amorphous InGaZnO4 generated with a cooling rate of 270 K/ps, O atom (bonded to 1 In, 1 Ga and 1 Zn; 3.03 Å from the defect) at an O vacancy holding one H (charge +1; as H on metal; the missing O was bonded to 2 In and 2 Zn; nearest metals Zn at 1.8 Å, Zn at 1.8 Å, In at 2.6 Å, In at 2.7 Å and Ga at 2.8 Å) by r2SCAN (remark: such values missed their lab check; a learned potential made the glass) -> nuclear quadrupole coupling constant C_Q of ¹⁷O 5.39 MHz, asymmetry ηQ of the quadrupole coupling tensor 0.42